First-principles data

DFT-r2SCAN gives AgAuLiLa (R3m, #160) a bulk resistivity at room temperature of 121.6 micro-ohm cm. DFT-r2SCAN predicts that YRuIr (Imma) has a lowest q = 0 optical phonon frequency ν$_{opt}$ (minus sign if imaginary) of 63.34 1/cm. DFT (LDA) predicts that CdHg3Te4 (I-42m) (on the lattice of MgHg3Te4) has a computed energy gap of 0.00 eV. PET-OMAD-S (machine-learned potential) gives TlRbCs$_2$Cl$_4$ (I4/mmm, #139) (uniaxial strain ε = -1% along [001]) an E$_{strained}$ − E$_{unstrained}$ of 0.450 meV/atom and a uniaxial stress (tension positive) of -0.392 GPa. DFT-r2SCAN predicts that Ta$_3$B$_2$ (P4/mbm, #127) has a density of electronic states g(E) within roughly 0.2 eV on either side of the Fermi level of 0.238 states/eV per atom. DFT (LDA) gives Si$_2$CGe (P3m1, #156) (+2.4% equibiaxial strain in (0001), other strain components zero) a density of electronic states g(E) within roughly 0.2 eV on either side of the Fermi level of 0.198 states/eV per atom, a mean carrier speed at the Fermi energy of 4.713 10⁵ m/s, an E$_{strained}$ − E$_{unstrained}$ of 12.49 meV/atom and an avg. in-plane stress (+ = tension) of 5.703 GPa. DFT-PBEsol gives ZrLa$_2$BaO$_6$ (R3, #146) a bulk modulus of 105 GPa. DFT-HSE06 gives iron monoaluminide (Cmcm, #63) (remark: without LO-TO splitting) a highest-frequency Γ mode without LO–TO splitting of 378 1/cm.